## θ-MnN (I4/mmm), Sb substituting for Mn, 1 in 16
r2SCAN+rVV10 results
average DOS within approximately ±0.4 eV of the Fermi level: 0.304 states/eV per atom
degree of spin polarisation around E_F: 4.89 %
total spin moment m_s of the cell: 3.198 μ_B
max. atomic spin moment m_s: 3.717 μ_B

## AgInSr3 (Cmcm), (001) face, 11.3 Å film
HSE06 results
work function Φ: 2.92 eV

## Mo3Si4 (I4/mmm), neutral Mo vacancy (V_Mo) (14-fold site), 35-atom cell
HSE06 results
average DOS within approximately ±0.4 eV of the Fermi level: 0.214 states/eV per atom

## Fe2RhTi, (110)-oriented slab, about 8 Å thick
MS-B86bl results
remark: doubtful
net magnetic moment μ: 1.15 Bohr magnetons per atom

## CuGa2Rh4Zn (P4/mmm), In substituting for Ga (In_Ga) (site 2 of 2), 1 in 8
PET-OMAD-S (machine-learned potential) results
energy of substitution: 0.97 eV

## L12 Al3Dy
MS-B86bl results
formation enthalpy: -0.42 eV/atom

## TaMo4Se10 (P1), V substituting for Mo (site 3 of 4), 1 in 8
rVV10 results
average DOS within approximately ±0.4 eV of the Fermi level: 0.387 states/eV per atom
degree of spin polarisation around E_F: -1.88 %
total spin moment m_s of the cell: 0.961 μ_B
max. atomic spin moment m_s: 0.524 μ_B

## Nb3Ni5Sb5 (C2), (100) face, 4.6 Å film
LDA results
remark: doubtful: it includes the strain energy of another functional's geometry
surface energy per unit area: 1.86 J/m^2

## Br2CsF2Rb (I4mm), (110) face, 11.8 Å film
MS0 results
electron affinity (EA): 2.78 eV

## Y6GeTe3Se2 (C2/m), (010) surface, 6.2 Å film
HSE12s results
remark: doubtful: it includes the strain energy of another functional's geometry
surface energy per unit area: 0.80 J/m^2

## TaTe3 (P21/m), nanosheet, 1 layer
r2SCAN+D3(BJ) results
cleavage energy E_cl: 0.46 J/m^2

## GaMgO4V (Imma)
r²SCAN results
degree of spin polarisation around E_F: 99.99 %
max. atomic spin moment m_s: 1.633 μ_B

## PtSe (P42/m), neutral Ne interstitial defect (Ne_i), 32-atom cell, Se-rich
HSE06 results
remark: doubtful: it includes the strain energy of another functional's geometry
E_f: 3.14 eV

## As2Cs4Zn (R-3m)
HSE06 results
calculated direct gap E_g,dir: 1.531 eV
harmonic mean of the directional hole effective masses: 1.251 m0

## PtB (P-3m1), (10-10) surface, 8.0 Å film
r²SCAN results
average DOS within approximately ±0.2 eV of the Fermi level: 0.303 states/eV per atom

## Al12FeRu3 (Amm2)
HSE06 results
formation enthalpy: -0.51 eV/atom

## Co8NbTaW2 (P3m1), neutral Co vacancy (V_Co) (site 1 of 4), 36-atom cell
r²SCAN results
mean outward displacement of first-shell atoms from the defect site: -0.073 Å
maximum change in position of a host atom: 0.083 Å

## N5Nb3TaV (P3m1), neutral N vacancy (Vac_N) (site 4 of 5), 40-atom cell
r²SCAN results
average DOS within approximately ±0.4 eV of the Fermi level: 0.190 states/eV per atom

## Al3Ba2Ga4Mg (C222), Pb substituting for Ga (Pb_Ga) (site 3 of 3), 1 in 12
MGGAC results
average DOS within approximately ±0.4 eV of the Fermi level: 0.246 states/eV per atom

## Rh2SnY (I4/mmm), (100) face, 11.1 Å film
TM results
average DOS within approximately ±0.2 eV of the Fermi level: 0.425 states/eV per atom

## β-yttrium pyrosilicate, Re substituting for Si (Re_Si), 1 in 6
GW (G0W0@r2SCAN) results
calculated width of the largest electronic gap close to E_F: 3.016 eV
calculated energy gap between occupied and unoccupied states: 2.705 eV

## NbIr8 (I4/mmm), (110) surface, 5.8 Å film
HSE06 results
remark: doubtful: it includes the strain energy of another functional's geometry
surface energy per unit area: 3.12 J/m^2

## Sr2Pt3AgSn4 (P-4m2), Ni substituting for Pt (4-fold site), 1 in 12
PBEsol results
energy of substitution: 1.01 eV

## MgNbCo2 (P4/mmm), (110) surface, 4.3 Å film
HSE06 results
calculated E_g: 0.00 eV